At the HSE06 on r2SCAN geometries level, β-Ga2O3 (C2/m) with I on 2.78% of the O sites (1.6×10²¹ cm⁻³) (periodic array of neutral dopants, site beside 3 Ga (1 of them tetrahedral), at the undoped r2SCAN lattice, no spin-orbit coupling) (remark: this method missed its lab check; forms that distort the whole host were lower) shows a calculated host band gap change from the same number of free electrons alone (jellium countercharge, no dopant atoms) of -0.168 eV, an increase in the absorption threshold energy on adding the same number of electrons to the undoped host in jellium of 1.290 eV, an optical effective mass of the undoped host with the same number of electrons added in a jellium background of 0.450 m0 and an unscreened Drude plasma energy with the dopants replaced by jellium at the same free-electron density of 2.20 eV.
At the r2SCAN with half a core hole level, an O atom (neighbours In at 2.14 Å (which has 5 O), In at 2.16 Å (5 O), In at 2.18 Å (5 O), Zn at 2.29 Å (4 O)) in low-density amorphous InGaZnO4 (4.75 g/cm³) (quenched sample #3, defects: none, rearranged to lower energy, broadening: 1 eV, energy calibration: measured ZnO peak) (remark: not checked against measurements; a learned potential made the glass) shows an O K-edge absorption cross section at the 1st of 3 peaks of 1.12 Mb, a σ_abs at O K-edge peak 2 of 3 of 0.91 Mb and a photoabsorption cross-section σ at the 3rd of 3 O K-edge peaks of 0.51 Mb.